{"compound": "trigonal ordered Mg0.5Cd0.25Zn0.25S", "space_group": "P3m1, no. 156", "system": "neutral zinc-site vacancy (site 2 of 2), 48-atom cell, from the pure elements", "method": "optPBE-vdW", "remark": "doubtful: it includes the strain energy of another functional's geometry", "formation energy E_f [eV]": 4.20}
{"compound": "cadmium iodide", "system": "two-dimensional crystal", "method": "PBEsol", "electron affinity [eV]": 3.84}
{"compound": "orthorhombic CsRbAuP", "space_group": "Ama2, no. 40", "system": "neutral interstitial helium atom, 32-atom cell, from the pure elements", "method": "r²SCAN+SOC", "remark": "doubtful: it includes the strain energy of another functional's geometry", "formation energy E_f [eV]": 0.56}
{"compound": "hexagonal Sr3RhIn3Sn2", "space_group": "P-62m, no. 189", "method": "SevenNet-l3i5 (machine-learned potential)", "Voigt–Reuss–Hill shear modulus [GPa]": 11.95, "modulus of elasticity (Hill average) [GPa]": 32.28, "second-order elastic constant C11 [GPa]": 42.93, "second-order elastic constant C12 [GPa]": 28.06, "second-order elastic constant C13 [GPa]": 32.24, "second-order elastic constant C33 [GPa]": 62.61}
{"compound": "monoclinic Ta4In", "space_group": "C2/m, no. 12", "method": "PET-MAD-S 1.6 (machine-learned potential)", "heat of formation [eV per atom]": 0.03}
{"compound": "Sr2Ir", "system": "(110) film, about 8 Å thick, with Rh for the outermost Ir", "method": "PBEsol", "workfunction [eV]": 2.87}
{"compound": "AuBi", "space_group": "P63/mmc", "system": "(10-10) surface, 4.0 Å film", "method": "r2SCAN", "remark": "doubtful", "workfunction [eV]": 3.64}
{"compound": "(11-20)-oriented hexagonal Ti4AlC2S surface", "space_group": "P-6m2, no. 187", "system": "6.2 Å film", "method": "r2SCAN", "nearest-neighbor distance averaged over all atoms [Å]": 2.168, "vertical distance between the film's topmost and bottommost nuclei [Å]": 5.573, "minimum atomic pair distance r_min [Å]": 1.994}
{"compound": "ScTiSnN", "space_group": "P-3m1", "system": "neutral Sc vacancy, 32-atom cell, from the pure elements", "method": "PBEsol", "formation energy E_f [eV]": 3.61}
{"compound": "orthorhombic MoBiO4", "space_group": "Pnc2, no. 30", "method": "HSE06", "largest local magnetic moment (spin contribution) [μ_B]": 0.807}
{"compound": "Pt3SeS3Te2", "space_group": "P3m1", "system": "neutral Te vacancy (site 2 of 2), 36-atom cell", "method": "rVV10", "near-Fermi-level density of states (DOS, window half-width ≈ 0.4 eV) [states/eV per atom]": 0.369}
{"compound": "monoclinic ordered BiSbS1.5Te1.5", "space_group": "Pm, no. 6", "method": "r²SCAN+D3(BJ)", "mean atomic volume [A^3/atom]": 30.1}
{"compound": "orthorhombic ordered Cd0.5Zn0.5S0.5Se0.5", "space_group": "Pmn21, no. 31", "system": "chlorine at the selenium position, 1 in 8", "method": "LDA", "remark": "doubtful: it includes the strain energy of another functional's geometry", "substitution energy E_sub [eV]": 0.69}
{"compound": "monoclinic ordered In0.5Ga1.5NSb", "space_group": "C2, no. 5", "method": "SOGGA11", "near-Fermi-level density of states (DOS, window half-width ≈ 0.4 eV) [states/eV per atom]": 0.104}
{"compound": "Zr3Ge2", "space_group": "P4/mbm", "system": "Hf substituting for Zr (6-fold site), 16.7% Hf", "method": "WC", "near-Fermi-level density of states (DOS, window half-width ≈ 0.4 eV) [states/eV per atom]": 0.698}
{"compound": "tetragonal Cs2N3Br", "space_group": "P4/mbm, no. 127", "system": "neutral nitrogen-site vacancy (2-fold site), 24-atom cell, from the pure elements", "method": "PBEsol", "formation energy E_f [eV]": 0.82}
{"compound": "hexagonal MgCu3Zn2", "space_group": "P63/mmc, no. 194", "method": "WC", "near-Fermi-level density of states (DOS, window half-width ≈ 0.4 eV) [states/eV per atom]": 0.241}
{"compound": "(1 0 0)-oriented tetragonal FePd3 surface", "space_group": "I4/mmm, no. 139", "system": "3.8 Å film", "method": "r2SCAN", "magnetization M [μB/atom]": 1.15}
{"compound": "NbAuSe2", "space_group": "P63/mmc", "system": "(10-10) surface, 8.9 Å film", "method": "vdW-DF3-opt2", "workfunction [eV]": 4.60}
{"compound": "Ca3ZrPd4", "space_group": "P4/mmm", "system": "Nb substituting for Zr, 1 in 4", "method": "HSE06", "near-Fermi-level density of states (DOS, window half-width ≈ 0.4 eV) [states/eV per atom]": 0.373}
{"compound": "tetragonal Fe3Pt2Ni5", "space_group": "P4/mmm, no. 123", "system": "cobalt at the nickel position (site 2 of 3), 10% Co", "method": "SOGGA", "near-Fermi-level density of states (DOS, window half-width ≈ 0.4 eV) [states/eV per atom]": 1.153, "spin polarization ratio near the Fermi energy [%]": -42.12, "total spin magnetic moment of the cell [μ_B]": 24.41, "largest local magnetic moment (spin contribution) [μ_B]": 2.714}
{"compound": "RbMgSbBr6", "space_group": "P312", "system": "(11-20) surface, 7.1 Å film", "method": "HSE06", "theoretical energy band gap [eV]": 4.21}
{"compound": "PbFCl-type barium hydride chloride", "method": "B3PW91", "theoretical energy band gap [eV]": 4.72}
{"compound": "orthorhombic Au3Cu2In", "space_group": "Cmmm, no. 65", "method": "WC", "near-Fermi-level density of states (DOS, window half-width ≈ 0.4 eV) [states/eV per atom]": 0.289}
{"compound": "orthorhombic Ba3Ga2Si2", "space_group": "Immm, no. 71", "system": "neutral silicon-site vacancy, 35-atom cell", "method": "r2SCAN", "near-Fermi-level density of states (DOS, window half-width ≈ 0.4 eV) [states/eV per atom]": 0.479}
{"compound": "(1 0 0)-oriented orthorhombic Y2ScAu surface", "space_group": "Imm2, no. 44", "system": "5.4 Å film", "method": "PBEsol", "surface energy [J/m2]": 1.30}
{"compound": "Y6SbTe3S2", "space_group": "C2/m", "system": "neutral Y vacancy (site 1 of 2), 36-atom cell, from the pure elements", "method": "r²SCAN+SOC", "remark": "doubtful: it includes the strain energy of another functional's geometry", "formation energy E_f [eV]": 1.19}
{"compound": "tetragonal La2CoNiN", "space_group": "P4/mmm, no. 123", "system": "neutral cobalt-on-lanthanum antisite, 30-atom cell", "method": "PBEsol", "near-Fermi-level density of states (DOS, window half-width ≈ 0.4 eV) [states/eV per atom]": 0.730, "spin polarization ratio near the Fermi energy [%]": -9.25, "total spin magnetic moment of the cell [μ_B]": 1.879, "largest local magnetic moment (spin contribution) [μ_B]": 1.371}
{"compound": "monoclinic MgBe3Ge4P8", "space_group": "C2, no. 5", "method": "LDA", "mean atomic volume [A^3/atom]": 18.1}
{"compound": "(0 0 1)-oriented orthorhombic Fe2Co surface", "space_group": "Fmmm, no. 69", "system": "17.8 Å film", "method": "PBEsol", "magnetization M [μB/atom]": 2.28}
{"compound": "(1 0 0)-oriented orthorhombic Ni5Ge surface", "space_group": "Cmmm, no. 65", "system": "7.1 Å film", "method": "PBEsol", "theoretical energy band gap [eV]": 0.00}
{"compound": "(0 0 1)-oriented orthorhombic MgPd2 surface", "space_group": "Pnma, no. 62", "system": "4.1 Å film", "method": "PET-OMat-S (machine-learned potential)", "surface energy [J/m2]": 1.28}